Calculations on one triplet O2 molecule in amorphous TiO2 (at one cell's lowest site, centred 1.99 Å from the nearest atom of the undisturbed glass, closest contact O to O 2.39 Å, at rest) with r2SCAN+rVV10 (remark: a learned potential made the glass; the search can miss sites where the gas takes an electron or reacts) yield a net AIM charge on the molecule of -0.08 e, a spin moment on the molecule normalized to the free-molecule value of 0.94, a molecular bond length d of 1.224 angstrom, a max. atomic displ. (host atoms) of 0.49 angstrom and an E_strain (glass) of 0.42 eV.
With r2SCAN+rVV10, we obtain for one triplet O2 molecule in Ta₂O₅ in non-crystalline form (at one cell's bottleneck, in a ring of 6 Ta and 6 O atoms, centred 1.22 Å from the nearest atom of the undisturbed glass, closest contact O to O 2.34 Å, at the transition state) (remark: a learned potential made the glass; bonds of the glass change; the search can miss sites where the gas takes an electron or reacts) a net AIM charge on the molecule of -0.15 e, a spin moment on the molecule normalized to the free-molecule value of 0.91, a molecular bond length d of 1.240 angstrom, a max. atomic displ. (host atoms) of 1.30 angstrom and an E_strain (glass) of 1.89 eV.
With r2SCAN+rVV10, we obtain for one NH3 molecule in non-crystalline SiOₓ of composition x = 1.75 (Si₄₀O₇₀ cell) (at one cell's bottleneck, in a ring of 10 Si and 9 O atoms, centred 1.86 Å from the nearest atom of the undisturbed glass, closest contact H to O 2.09 Å, at the transition state) (remark: the glass is a bond-switching model; a lower path may be missing) a net AIM charge on the molecule of 0.07 e, a bond length (maximum over the molecule's bonds) of 1.022 angstrom, a max. atomic displ. (host atoms) of 0.68 angstrom and an E_strain (glass) of 1.40 eV.
With r2SCAN+rVV10, we obtain for one CO2 molecule in amorphous TiSi2O6 (at one cell's bottleneck, in a ring of 1 Ti, 7 Si and 8 O atoms, centred 1.98 Å from the nearest atom of the undisturbed glass, closest contact C to O 2.42 Å, at the transition state) (remark: a learned potential made the glass; for the intact gas, which may also react with the glass) a net AIM charge on the molecule of -0.06 e, a bond length (maximum over the molecule's bonds) of 1.169 angstrom, a max. atomic displ. (host atoms) of 0.78 angstrom and an E_strain (glass) of 0.51 eV.
Calculations on one triplet O2 molecule in amorphous CaMgSi2O6 (at one cell's bottleneck, centred 1.91 Å from the nearest atom of the undisturbed glass, closest contact O to Mg 2.16 Å, at the transition state) with r2SCAN+rVV10 (remark: a learned potential made the glass; bonds of the glass change; the search can miss sites where the gas takes an electron or reacts; what the saddle joins is unconfirmed; one of the path's saddles is unconfirmed, so the barrier may be too low; the top is approximate, as no saddle converged) yield a net AIM charge on the molecule of -0.21 e, a spin moment on the molecule normalized to the free-molecule value of 0.91, a molecular bond length d of 1.240 angstrom, a max. atomic displ. (host atoms) of 0.78 angstrom and an E_strain (glass) of 0.66 eV.
Calculations on one H2O molecule in La₂Si₂O₇ in non-crystalline form (at one cell's lowest site, centred 1.77 Å from the nearest atom of the undisturbed glass, closest contact H to O 1.46 Å, at rest) with r2SCAN+rVV10 (remark: a learned potential made the glass; bonds of the glass change; for the intact gas, which may also react with the glass; the energy may include a settling of the glass; a lower site may be missing) yield a net AIM charge on the molecule of -0.05 e, a bond length (maximum over the molecule's bonds) of 1.031 angstrom, a max. atomic displ. (host atoms) of 1.05 angstrom and an E_strain (glass) of 0.75 eV.
With r2SCAN+rVV10, we obtain for one N2 molecule in amorphous Ta3N5 (at one cell's lowest site, centred 2.54 Å from the nearest atom of the undisturbed glass, closest contact N to Ta 2.33 Å, at rest) (remark: a learned potential made the glass; bonds of the glass change; for the intact gas, which may also react with the glass) a net AIM charge on the molecule of -0.18 e, a molecular bond length d of 1.118 angstrom, a max. atomic displ. (host atoms) of 0.41 angstrom and an E_strain (glass) of 0.43 eV.
With r2SCAN+rVV10, we obtain for one N2 molecule in ZrSiO₄ in non-crystalline form (at one cell's bottleneck, in a ring of 3 Zr, 4 Si and 7 O atoms, centred 1.59 Å from the nearest atom of the undisturbed glass, closest contact N to O 2.41 Å, at the transition state) (remark: a learned potential made the glass) a net AIM charge on the molecule of -0.04 e, a molecular bond length d of 1.112 angstrom, a max. atomic displ. (host atoms) of 0.88 angstrom and an E_strain (glass) of 1.39 eV.